Calculated properties

ωB97M-V/C-PCM//B3LYP-D4 predicts that the aqueous GaCl₂(H₂O)-SbH₂ + OH⁻ reaction (Ga–Sb cleavage, GaSb cluster model) (extra explicit H2O: 3, etchant: 1 mol/L, reaction type: hydrolysis) (remark: this method missed its lab check; includes the metal's uptake of water; the metal may hold too few waters) has a Gibbs energy of the reactant complex relative to the separated reactants (25 °C) of -78.2 kJ/mol, a Gibbs energy of the transition state relative to the separated reactants (Ga-O forms, Ga-Sb breaks and 2 H transfers, 25 °C) of 91.1 kJ/mol and a Gibbs energy of the product complex relative to the separated reactants (25 °C) of -62.4 kJ/mol.